DFT results

At the LDA level, BaSrCo4O8 [P-31m] (remark: not the ground state) shows a net moment of 0.51 μB per atom. According to PBEsol, Cu3ClI2 [Imm2] has an energy of formation of -0.31 eV per atom. According to HSEsol+SOC, orthorhombic NbTaB₄ [Cmmm] has a density of states within about 0.4 eV of the Fermi level of 0.270 states/eV per atom. According to PBEsol+SOC, L12 Pd₃V has a density of states within about 0.2 eV of the Fermi level of 1.207 states/eV per atom, a largest spin moment on one atom of 1.341 μB and a largest orbital moment on one atom, in size of 0.025 μB. At the SevenNet-0 (machine-learned potential) level, tetragonal InGaFe₆ [P4/mmm] shows a volume of 13.1 Å³ per atom. At the HSE06 level, cubic TaCsCl₆ [F-43m] shows a bulk modulus of 4 GPa. According to GW (G0W0@PBE), tetragonal ZnCdS₂ [P-4m2] has a computed smallest direct gap of 2.369 eV. At the HSE06 level, monoclinic Ag₂KCs₃P₂ [Pm] shows a mean electron mass of 0.40 electron masses. At the r²SCAN level, Mn4N [Pm-3m] (+3% biaxial strain in the (110) plane) shows a net moment of 2.87 μB per atom. When unstrained Mn4N (Pm-3m) is measured, the saturation moment per atom is 0.24 μB. At the SCAN+rVV10 level, rhombohedral Ni₄SrO₈ [R-3m] shows a computed band gap of 0.00 eV. At the HSE06 level, tetragonal InAuMg₂S₄ [I-42m] shows a computed band gap of 2.20 eV. According to r²SCAN, Ru4AuGa5 [P4/mmm] has a lattice constant a of 3.064 Å, a lattice constant c of 14.97 Å, a density of 11.22 g/cm³ and a mean distance to the nearest neighbour of 2.582 Å. At the r²SCAN+rVV10 level, orthorhombic WMo₃Te₈ [Imm2] (remark: doubtful: two programs disagree under rev-vdW-DF2) shows a hole mass (harmonic mean over directions) of 1.359 m_e. According to WC, Nb4Re [I4/m] has a computed band gap of 0.00 eV. According to PBEsol+SOC, monoclinic NpSi [P2₁/m] (+1.5% (100) biaxial strain) has a computed band gap of 0.00 eV. At the PBEsol level, tetragonal CaRu₂BPb₂ [P4/mmm] shows a volume of 19.3 Å³ per atom. According to LDA, monoclinic C₅FeO₅ [C2/c] ((001)-plane biaxial strain: +2%, cell clamped out of plane) has a computed band gap of 3.68 eV. At the SOGGA level, C10F8 [P21/c] shows a computed smallest direct gap of 2.982 eV. At the HSE06+D3(BJ) level, trigonal NbZr₂Se₂Te₄ [P3m1] shows a density of states within about 0.2 eV of the Fermi level of 0.276 states/eV per atom. At the PBEsol+DMFT level, hexagonal Al₆MnGe₂ [P-62m] (with the lattice vectors of MnAl₆Sn₂) shows a largest lasting moment of a d shell in the paramagnet of 0.682 μB, a largest instantaneous moment of a d shell of 1.996 μB and a mass enhancement of the quasiparticles of 1.809. According to r²SCAN, chalcostibite CuSbS₂ (under 1.5 GPa pressure) has a computed smallest direct gap of 1.105 eV. Experimentally, CuSbS2 (Pnma) at ambient pressure has a smallest direct gap of 1.6 eV (300 K, optical absorption). According to PBEsol, orthorhombic KAsHf₂O₆ [Amm2] (under 3 GPa pressure) has a hole mass (harmonic mean over directions) of 1.804 m_e. According to HSE06, tetragonal RuRbCs₂F₆ [I4/m] has a net moment of 0.10 μB per atom. At the r²SCAN+rVV10 level, orthorhombic Al₂B₅N₄As₃ [Imm2] shows a density of states within about 0.4 eV of the Fermi level of 0.126 states/eV per atom. According to SevenNet-l3i5 (machine-learned potential), cubic Al₄Cu₄La₃ [I-43m] has a lowest optical phonon at the zone centre (negative if imaginary) of 64.10 cm⁻¹. At the M06-SX level, tetragonal InLaCd₂Si [I4mm] (with the lattice vectors of Mg₂LaInSi) shows a density of states within about 0.2 eV of the Fermi level of 0.406 states/eV per atom. According to PBEsol, CePdIn2 [Cmcm] has a volume of 22.0 Å³ per atom. According to r²SCAN, orthorhombic AgMg₂F₅ [Cmcm] (remark: doubtful) has a hole mass (harmonic mean over directions) of 4.116 m_e. At the PET-OMat-S (machine-learned potential) level, tetragonal Ni₆PdFe [P4/mmm] shows a volume of 11.5 Å³ per atom. According to r²SCAN, tetragonal Ni₂Ir₄Ti₂B [I4/mmm] has a volume of 12.9 Å³ per atom. According to r²SCAN, orthorhombic CoTa [Immm] has a transverse speed of sound in a polycrystal of 2.484 km/s and an elastic Debye temperature of 343.4 K. At the SevenNet-0+D3(BJ) (machine-learned potential) level, Y4HfSi3O14 [R-3m] shows an elastic constant C44 of 121.5 GPa, a Poisson's ratio (Hill average) of 0.299, a longitudinal speed of sound in a polycrystal of 7.788 km/s, a transverse speed of sound in a polycrystal of 4.168 km/s and an elastic Debye temperature of 625.1 K.